Calculated properties

Compound & System & Method & Remark & Result \\
\hline
gaseous LaCp & name: (cyclopentadienyl)lanthanum & G0W0@ωB97X-D3(BJ)//ωB97X-D3(BJ) & not checked against measurements; a ground state's spin is unsure; spin-contaminated & binding energy of occupied level 7 counted down from the HOMO, degenerate levels counted once 17.9 eV; binding energy of occupied level 8 counted down from the HOMO, degenerate levels counted once 22.3 eV; binding energy of occupied level 9 counted down from the HOMO, degenerate levels counted once 24.6 eV; binding energy of occupied level 10 counted down from the HOMO, degenerate levels counted once 25.2 eV; binding energy of occupied level 11 counted down from the HOMO, degenerate levels counted once 27.3 eV \\
gaseous GeH2(PMe3) & name: dihydrido(trimethylphosphine)germanium & binary-encounter-Bethe (BEB) theory on G0W0 levels//ωB97X-D3(BJ) & not checked against measurements & total ionisation cross section σ$_{ion}$ for 8 eV electrons 0.170 Å²; total ionisation cross section σ$_{ion}$ for 10 eV electrons 1.04 Å²; total ionisation cross section σ$_{ion}$ for 12 eV electrons 2.47 Å²; total ionisation cross section σ$_{ion}$ for 15 eV electrons 4.69 Å²; total ionisation cross section σ$_{ion}$ for 20 eV electrons 9.12 Å²; total ionisation cross section σ$_{ion}$ for 30 eV electrons 14.8 Å² \\